First-principles data

Formula, Symmetry, Case, Theory, E_vac − E_F [eV], measured
RuPtAl2, P4/mmm, (110) face, r²SCAN, 4.93, -
Nb3BN, R-3, (0001) face, r²SCAN, 4.26, -
NiAs-type ScTe, P63/mmc, (10-11) surface, GGA-PBEsol, 2.72, -
Dy2Ni2PbSb, P-4m2, "(113) face, spin-unpolarized", r²SCAN, 3.72, -
LuWB4, Pbam, (041) surface, r²SCAN, 4.26, -
Ru3Ge4Sb3, Im-3m, (211) face, r²SCAN, 4.58, -
Ca3NdCu2Al2O10, P21, (10-1) surface, r²SCAN, 4.59, -
MgCu2Si2, I4/mmm, (213) face, GGA-PBEsol, 4.39, -
Sc5As3Te2, R-3m, (01-18) surface, r²SCAN, 2.97, -
Ir3In3Ge4, Im-3m, (110) face, r²SCAN, 4.25, -
WFeSi, F-43m, "(110) surface, no spin", r²SCAN, 4.67, -
ErMgHg2, Fm-3m, (110) face, r²SCAN, 3.94, -
AlB2-type yttrium disilicide, -, (11-22) face, r²SCAN, 3.85, YSi2 (phase not stated): work function = 3.48 eV (thermionic emission)
ScRh2In, I4/mmm, (103) face, r²SCAN, 3.78, -
D019 Co3Pt, -, (10-11) face, r²SCAN, 4.48, -
Ta2W3Ge2Si8, I4/mmm, (105) surface, r2SCAN+rVV10, 5.09, -
PbSc3Te6, C2/m, (001) surface, GGA-PBEsol, 4.56, -
Na5Sb, Pmmn, (010) face, r²SCAN, 2.37, -
Ho2Ir, Pnma, (001) face, r²SCAN, 2.94, -
CaIn5Pb2, P4/mmm, (112) surface, GGA-PBEsol, 3.77, -
Hf4InGaC2, Pmma, (011) face, r²SCAN, 3.84, -
LiTaFe2Si2, P-3m1, (0001) surface, r²SCAN, 3.04, -
ScMnPd2, P4/mmm, (111) face, r²SCAN, 3.63, -
Pd3S, R32, (10-11) face, r²SCAN, 4.92, -
BaIrP, P213, (201) face, r2SCAN+rVV10, 3.14, -
MgRhGa, P-3m1, (10-12) face, r²SCAN, 3.89, -
Co5In11, P2/m, (110) face, r²SCAN, 3.95, -
Pd5Zn2In2, P-3m1, (01-13) face, r²SCAN, 4.58, -
NaThS2, R-3m, (10-14) face, r2SCAN+rVV10, 2.51, -
NbBe2C2, P-3m1, (01-12) face, r²SCAN, 4.01, -
Y5GeTe4, I4/m, (001) surface, r2SCAN+rVV10, 3.06, -
Lu2FeCo3, P4332, (100) face, r²SCAN, 3.35, -